| formula | system | method | remark | ¹⁷O quadrupole coupling constant (C_Q) [MHz] |
|---|---|---|---|---|
| InGaZnO$_{4}$ in the amorphous state | O atom (bonded to 2 In, 1 Ga and 1 Zn at 1.91 to 2.44 Å), undefected host, quenched structure no. 7 | LAK on r2SCAN geometries | such values missed their lab check; a learned potential made the glass | -3.38 |